When the GeTc3 (21-30) surface (space group P63/mmc, hexagonal) is calculated with DFT-r2SCAN, the surface energy is 1.77 J/m².
When the (102) surface of HfZrO (space group P21/c) is calculated with DFT-r2SCAN, the surface energy is 1.99 J/m².